DFT results

When PtSBr2 (P21/m) (+1% biaxial strain in the (100) plane) is calculated with DFT (LDA), the E_strain is 0.806 meV per atom and the direction-averaged in-plane stress σ_ip (positive for tension) is 0.573 GPa.
We ran r²SCAN+D3(BJ) on 2H-WS2 (P63/mmc) (+1.2% shear strain between [0001] and [11-20]) and found that its E_strain is 0.143 meV per atom and its shear stress τ is 0.210 GPa.
When Ba2Tl2O5 (Ima2) (-2.4% biaxial strain in the (001) plane) is calculated with PET-MAD-S 1.6 (machine-learned potential), the E_strain is 9.223 meV per atom and the direction-averaged in-plane stress σ_ip (positive for tension) is -3.445 GPa.
We ran PET-OMat-S (machine-learned potential) on Ba2Te2SeS (P1) (-1.2% biaxial strain in the (001) plane) and found that its E_strain is 1.631 meV per atom and its direction-averaged in-plane stress σ_ip (positive for tension) is -0.571 GPa.
We ran DFT (LDA) on Rb2Ag2SeTe (P-6m2) (-2% biaxial strain in the (10-10) plane) and found that its E_strain is 4.082 meV per atom and its direction-averaged in-plane stress σ_ip (positive for tension) is -1.181 GPa.
When γ-Si3N4 (Fd-3m) (+1.8% shear strain between [001] and [110]) is calculated with DFT (LDA), the E_strain is 2.842 meV per atom and the shear stress τ is 6.154 GPa.
When pyrite-type SiN2 (+0.5% uniaxial strain along [110]) is calculated with GFN1-xTB (tight binding), the E_strain is 0.376 meV per atom and the uniaxial normal stress (compression negative) is 3.126 GPa.
We ran DFT-PBEsol on Cd5S2Se3 (R3m) (+1% biaxial strain in the (0001) plane, other dimensions held) and found that its E_strain is 2.054 meV per atom and its direction-averaged in-plane stress σ_ip (positive for tension) is 1.208 GPa.
We ran DFT-r2SCAN on tetragonal SiS2 (I-42d) (-4.5% uniaxial strain along [001], other dimensions held) and found that its E_strain is 8.465 meV per atom and its uniaxial normal stress (compression negative) is -2.636 GPa.
We ran r²SCAN+D3(BJ) on InGa2AlAs4 (Pmm2) (-0.8% biaxial strain in the (001) plane) and found that its E_strain is 1.079 meV per atom and its direction-averaged in-plane stress σ_ip (positive for tension) is -0.915 GPa.
When Zn5S4Te (P3m1) (-3% uniaxial strain along [1-100], other dimensions held) is calculated with PET-OMAD-S (machine-learned potential), the E_strain is 6.721 meV per atom and the uniaxial normal stress (compression negative) is -3.468 GPa.
We ran PET-OMat-S+D3(BJ) (machine-learned potential) on CuGaSeTe (I212121) (+2.4% biaxial strain in the (100) plane, other dimensions held) and found that its E_strain is 10.66 meV per atom and its direction-averaged in-plane stress σ_ip (positive for tension) is 2.776 GPa.
When Ga2AlP2As (P3m1) (+3.6% biaxial strain in the (0001) plane) is calculated with PBEsol+D3(BJ), the E_strain is 29.37 meV per atom and the direction-averaged in-plane stress σ_ip (positive for tension) is 5.939 GPa.
We ran SevenNet-l3i5 (machine-learned potential) on MgPt2In (I4/mmm) (-3% biaxial strain in the (001) plane) and found that its E_strain is 17.40 meV per atom and its direction-averaged in-plane stress σ_ip (positive for tension) is -6.140 GPa.
We ran N12 on Cd3HgS2Te2 (P3m1) (+2% uniaxial strain along [0001]) and found that its E_strain is 2.023 meV per atom and its uniaxial normal stress (compression negative) is 1.230 GPa.
We ran PET-OMAD-S+D3(BJ) (machine-learned potential) on SiTe (Cmc21) (-1% biaxial strain in the (010) plane) (remark: doubtful: it relaxed to a cell whose proportions differ from the given one's by over 8%) and found that its E_strain is 1.209 meV per atom and its direction-averaged in-plane stress σ_ip (positive for tension) is -0.773 GPa.
When rhombohedral graphite (C) (R-3m) (-3.6% biaxial strain in the (0001) plane) is calculated with r²SCAN+rVV10, the E_strain is 100.5 meV per atom and the direction-averaged in-plane stress σ_ip (positive for tension) is -55.85 GPa.
When 3C-AlN (+2% biaxial strain in the (001) plane, other dimensions held) is calculated with DFT-r2SCAN, the E_strain is 11.33 meV per atom and the direction-averaged in-plane stress σ_ip (positive for tension) is 8.751 GPa.
We ran DFT-PBEsol on GaGeO3 (P-31m) (-1.2% uniaxial strain along [11-20]) and found that its E_strain is 1.184 meV per atom and its uniaxial normal stress (compression negative) is -2.508 GPa.
We ran MACE-MPA-0 (machine-learned potential) on CrIr3 (Pm-3m) (+1% uniaxial strain along [111]) and found that its E_strain is 2.649 meV per atom and its uniaxial normal stress (compression negative) is 5.998 GPa.
We ran r²SCAN+D3(BJ)-ATM on ZnAl2O4 spinel (Fd-3m) (-2% biaxial strain in the (110) plane) and found that its E_strain is 10.26 meV per atom and its direction-averaged in-plane stress σ_ip (positive for tension) is -8.891 GPa.
When orthorhombic MgSiN2 (-0.8% biaxial strain in the (001) plane) is calculated with DFT-PBEsol, the E_strain is 1.719 meV per atom and the direction-averaged in-plane stress σ_ip (positive for tension) is -3.271 GPa.
When Bi2O2Se (I4/mmm) (+1.5% biaxial strain in the (110) plane) is calculated with PET-MAD-S 1.6 (machine-learned potential), the E_strain is 4.069 meV per atom and the direction-averaged in-plane stress σ_ip (positive for tension) is 2.252 GPa.
We ran DFT (LDA) on scheelite-type CaMoO4 (I41/a) (+3% biaxial strain in the (110) plane, other dimensions held) and found that its E_strain is 13.48 meV per atom and its direction-averaged in-plane stress σ_ip (positive for tension) is 5.417 GPa.
When CdGaSbTe (R3m) (+2.25% biaxial strain in the (0001) plane) is calculated with SevenNet-0 (machine-learned potential), the E_strain is 5.188 meV per atom and the direction-averaged in-plane stress σ_ip (positive for tension) is 1.122 GPa.
We ran PET-OMat-S (machine-learned potential) on Ta3Sn (Pm-3n) (-1.2% biaxial strain in the (001) plane) and found that its E_strain is 3.955 meV per atom and its direction-averaged in-plane stress σ_ip (positive for tension) is -3.230 GPa.
We ran rVV10 on Ge3O4 (P21/c) (+1.5% uniaxial strain along [001], other dimensions held) and found that its E_strain is 1.427 meV per atom and its uniaxial normal stress (compression negative) is 2.207 GPa.
We ran DFT-PBEsol on Si3GeC6 (Cm) (+1.5% biaxial strain in the (100) plane, other dimensions held) and found that its E_strain is 7.179 meV per atom and its direction-averaged in-plane stress σ_ip (positive for tension) is 7.392 GPa.
When zinc-blende HgTe (+1% biaxial strain in the (110) plane) is calculated with vdW-DF3-opt2, the E_strain is 1.201 meV per atom and the direction-averaged in-plane stress σ_ip (positive for tension) is 0.563 GPa.
We ran DFT-PBEsol on Ga3AlAs3Sb (R3m) (+1.2% shear strain between [0001] and [1-100]) and found that its E_strain is 0.363 meV per atom and its shear stress τ is 0.404 GPa.
When B4N2PAs (P3m1) (+2.25% shear strain between [11-20] and [0001]) is calculated with DFT-HSE06, the E_strain is 2.303 meV per atom and the shear stress τ is 3.586 GPa.
When CuGa3As2Te2 (P-4m2) (+1% biaxial strain in the (110) plane, other dimensions held) is calculated with DFT-r2SCAN, the E_strain is 2.156 meV per atom and the direction-averaged in-plane stress σ_ip (positive for tension) is 1.354 GPa.